First-principles data

orthorhombic Hg2SeTe2Zn [Imm2]; LDA; cell volume per atom: 30.2 A^3/atom
(11-20) trigonal ordered ZnS0.25Se0.5Te0.25 surface [P3m1], t_film = 4.1 Å; PBE; surface energy σ: 0.17 J/m²
W3S5Te [Cm]; PET-OMat-S+D3(BJ) (machine-learned potential); cell volume per atom: 19.0 A^3/atom
trigonal Br9Cs3P2 [P-3m1]; r2SCAN; E_form: -1.25 eV atom⁻¹
CuPt-ordered In0.5Ga0.5As [R3m], point defect Cd_{Ga}, 1 out of 7; r²SCAN+D3(BJ); substitution energy E_sub: 0.93 eV
(010) orthorhombic La2OS2 surface [Pnma], t_film = 8.1 Å; PBEsol; ⟨d_NN⟩: 2.488 angstrom; height difference between the highest and lowest nuclei in the film: 6.450 angstrom; separation of the closest pair of atoms: 2.175 angstrom
zirconium silicate, (110)-oriented film, ~9 Å thick; r2SCAN; calculated E_g^dir: 4.941 eV
orthorhombic ordered W0.25Mo0.75S2 [Pmm2]; HSE06@PBE; calculated widest band gap in the vicinity of the Fermi level: 1.289 eV; calculated HOMO-LUMO energy gap ΔE_HL: 1.289 eV